DFT results

Crystal & Symmetry & System & Theory & Remark & Formation energy E_f [eV] \\
\hline
calcium zinc aluminum germanide (Ca2Zn4AlGe3) & P-4m2 & neutral aluminum self-interstitial (Al_i), 40-atom cell, chemical potentials of the pure elements & r2SCAN meta-GGA & doubtful: a label or description may not fit the structure that was computed & 2.97 \\
sodium calcium iridium hydride (NaCaIrH6) & F-43m & neutral vacant hydrogen site (VH), 72-atom cell, chemical potentials of the pure elements & r2SCAN meta-GGA & - & 1.67 \\
ordered ZnS0.75Te0.25 & P-4m2 & neutral vacant sulfur site (VS) (site 2 of 2), 32-atom cell, chemical potentials of the pure elements & r2SCAN meta-GGA & doubtful: it includes the strain energy of another functional's geometry & 4.00 \\
YRuZn2 & I4/mmm & neutral Zn vacancy, 32-atom cell, from the pure elements & WC & doubtful: it includes the strain energy of another functional's geometry & 1.15 \\
Nb4InTe4Se4 & F-43m & neutral antisite niobium on the selenium sublattice (NbSe), 52-atom cell, chemical potentials of the pure elements & HSE06 hybrid DFT & doubtful: it includes the strain energy of another functional's geometry & 3.17 \\
barium osmium bismuth oxide (BaOsBiO6) & P312 & neutral interstitial hydrogen (H_i), 27-atom cell, chemical potentials of the pure elements & TM & doubtful: it includes the strain energy of another functional's geometry & 0.98 \\
CaMg2Cu4 & I4/mmm & neutral Ca-on-Mg antisite, 28-atom cell, from the pure elements & GGA-PBEsol & - & 0.72 \\
Sc8CN3S3 & R-3m & neutral nitrogen self-interstitial (N_i), 30-atom cell, chemical potentials of the pure elements & r2SCAN meta-GGA & - & -3.19 \\
intermetallic MnPdNi2 & P4/mmm & neutral vacant nickel site (VNi), 32-atom cell, chemical potentials of the pure elements & r2SCAN meta-GGA & - & 1.58 \\
intermetallic Mg2Sc3Hf & P4/mmm & neutral vacant hafnium site (VHf), 24-atom cell, chemical potentials of the pure elements & rev-vdW-DF2 & doubtful: it includes the strain energy of another functional's geometry & 2.67 \\
Y8GaP3Se4 & R-3m & neutral antisite selenium on the phosphorus sublattice (SeP), 32-atom cell, chemical potentials of the pure elements & r2SCAN+SOC & doubtful: it includes the strain energy of another functional's geometry & -0.26 \\
intermetallic MgYSn2 & I-42m & neutral vacant magnesium site (VMg), 32-atom cell, chemical potentials of the pure elements & HSE06 hybrid DFT & doubtful: it includes the strain energy of another functional's geometry & 1.49 \\